Calculated properties

Q: What does r2SCAN give for D022 tantalum trialuminide?
A: The density is 6.95 g/cm³, the cohesion energy is 5.05 eV per atom and the electronic density of states at the Fermi level N(EF) is 0.16 per eV per atom.
Measurements on it find a density of 7.02 g/cm³ (298 K) and a cohesive energy of 4.79 eV per atom (DO22, derived from heat of formation).